DFT results

Task: estimate the rVV10 result for a free-standing 2D crystal of Ag2I6Te (space group P-31m) (4 layers).
Answer: cleaving energy 0.31 J m-2

Task: estimate the rVV10 result for a free-standing 2D crystal of CoO2 (space group R-3m) (2 layers).
Answer: cleaving energy 0.46 J m-2

Q: What does HSE06 hybrid DFT give for Nb4WSe10 (space group Cm)?
A: The average DOS within approximately ±0.4 eV of the Fermi level is 0.508 states/eV per atom.

Q: What does HSE06 hybrid DFT give for an AlInMg(100) slab (space group P4/nmm) (6.2 Å film) (remark: doubtful: it includes the strain energy of another functional's geometry)?
A: The surface energy σ is 0.56 J m-2.

Task: estimate the HSEsol result for a CrKO2(11-20) slab (space group P63/mmc) (4.6 Å film) (remark: not the ground state).
Answer: calculated band gap 1.87 eV

Q: What does r²SCAN+D3(BJ) give for a S_Te center in PtTe (space group R-3m) (1 in 14)?
A: The lattice parameter a is 3.935 Å, the c lattice constant is 20.09 Å, the mean dopant–neighbour distance over the 3 closest atoms is 2.354 Å and the lattice volume change on a per-atom basis is -1.539 %.

Q: What does HSE12 give for Pb substituting for Mg (13-fold site) in Mg6PtGa2 (space group P31m) (1 in 36)?
A: The average DOS within approximately ±0.4 eV of the Fermi level is 0.292 states/eV per atom.

Task: estimate the r2SCAN meta-GGA result for FeRuSi (space group Cmcm).
Answer: net magnetic moment μ 0.92 Bohr magnetons per atom

Task: estimate the r²SCAN+SOC result for a Bi_Si center (site 1 of 4) in C6MoSi4W (space group P3m1) (1 in 16) (remark: doubtful: it includes the strain energy of another functional's geometry).
Answer: energy of substitution 5.16 eV

Task: estimate the PET-MAD-S 1.6 (machine-learned potential) result for the (10-10) surface of CaC6 (space group R-3m) (6.2 Å film).
Answer: surface energy σ 2.52 J m-2

Task: estimate the r2SCAN meta-GGA result for a gamma′-AlNi3(311) slab (space group Pm-3m) (4.2 Å film) (remark: doubtful: it includes the strain energy of another functional's geometry).
Answer: surface energy σ 2.57 J m-2

Task: estimate the HISS result for an AlAsInSb(11-20) slab (space group P3m1) (8.6 Å film).
Answer: valence band maximum below the vacuum level 5.68 eV

Task: estimate the revM11 result for a neutral Al_Ga center (site 2 of 3) in Al3Ga3In2N8 (space group Cm) (32-atom cell).
Answer: calculated widest DOS gap near the Fermi level EF 8.460 eV and calculated HOMO-LUMO gap 8.460 eV

Task: estimate the GGA-PBEsol result for an As2CoO6(10-11) slab (space group P-31m) (9.1 Å film) (remark: not the ground state).
Answer: surface energy σ 0.90 J m-2

Q: What does GGA-PBEsol give for AuCs2O4Pd (space group Amm2)?
A: The lowest zone-center optical phonon frequency (negative if imaginary) is 46.75 cm^-1.

Task: estimate the r2SCAN meta-GGA result for a Ba2CI2N2(010) slab (space group C2/m) (11.9 Å film) (remark: doubtful: the cells may differ in a second way, such as a distortion that only some of them made, so their differences needn't come from the stated change).
Answer: valence band maximum below the vacuum level 4.98 eV

Task: estimate the GGA-PBEsol result for AlGa2InO6 (space group P31).
Answer: ΔHf -2.04 eV/atom

Q: What does r2SCAN meta-GGA give for a free-standing 2D crystal of CaCl6Mn (space group C2) (1 layer)?
A: The valence band maximum below the vacuum level is 8.15 eV.

Q: What does r2SCAN meta-GGA give for α-MnO4S?
A: The net magnetic moment μ is 0.83 Bohr magnetons per atom.

Task: estimate the PET-OMat-S (machine-learned potential) result for a P_Te center (site 1 of 2) in BiSc5Te4 (space group C2/m) (1 in 12).
Answer: energy of substitution -1.58 eV

Task: estimate the GGA-PBEsol result for AgF6RbSi (space group P312).
Answer: calculated widest DOS gap near the Fermi level EF 3.206 eV and calculated HOMO-LUMO gap 3.206 eV

Task: estimate the vdW-DF3-opt1 result for a Sb_As center in As2Ba3Ca3P4 (space group P-62m) (1 in 6) (remark: doubtful: it includes the strain energy of another functional's geometry).
Answer: energy of substitution 0.28 eV

Q: What does HSE06 hybrid DFT give for AuCo2NaO4 (space group C2/m) (remark: doubtful: the cell and its end members may not have kept one structure)?
A: The mixing enthalpy with respect to P63/mmc AuCoO2 and P63/mmc NaCoO2 is 84.98 meV per atom.

Q: What does HSE06+BSE give for a sheet of BiRhBr6 (space group C2) (1 layer)?
A: The Eb^exc of the direct-exciton ground state is 2.209 eV and the lowest bright exciton energy is 1.957 eV.

Q: What does GGA-PBEsol give for Al2Co4NiPt (space group C2/m)?
A: The average DOS within approximately ±0.4 eV of the Fermi level is 1.110 states/eV per atom, the spin polarization ratio near the Fermi energy is -52.77 % and the largest local spin magnetic moment μ_spin is 1.350 μB.

Q: What does DFT-LDA give for a neutral v_N center (next to 3 Si and 1 Sn) in Ge2N8Si3Sn (space group R3m) (28-atom cell, from the pure elements) (remark: doubtful: it includes the strain energy of another functional's geometry)?
A: The formation energy is 3.46 eV.

Q: What does r2SCAN meta-GGA give for a (10-10) surface slab of Ru5W (about 8 Å thick ({11-20} on the underlying hexagonal axes), with Co for the outermost Ru)?
A: The electron work function is 4.74 eV.

Task: estimate the r2SCAN meta-GGA result for a Ca_Na center in Br4InK2Na (space group P2/m) (1 in 4) (remark: doubtful: the moment doesn't fit the electron count, so bands are partly filled on this k-mesh).
Answer: net magnetic moment of the simulation cell (spin only) 0.667 μB and largest local spin magnetic moment μ_spin 0.050 μB

Task: estimate the r2SCAN meta-GGA result for an ordered In0.8Al0.2N(100) slab (space group I-4m2) (6.9 Å film) (remark: doubtful: the cells may differ in a second way, such as a distortion that only some of them made, so their differences needn't come from the stated change).
Answer: valence band maximum below the vacuum level 5.36 eV

Task: estimate the GGA-PBEsol result for ordered SrTe0.5Se2.5 (space group Cmm2).
Answer: calculated band gap 0.97 eV

Q: What does optPBE-vdW give for MoNb (space group Fd-3m)?
A: The average DOS within approximately ±0.2 eV of the Fermi level is 0.652 states/eV per atom and the avg. Fermi velocity vF is 7.709 10⁵ m/s.

Task: estimate the HSE03 result for a neutral Ni_Zn center in Ni2Zn3Zr (space group P6/mmm) (36-atom cell).
Answer: average DOS within approximately ±0.4 eV of the Fermi level 0.498 states/eV per atom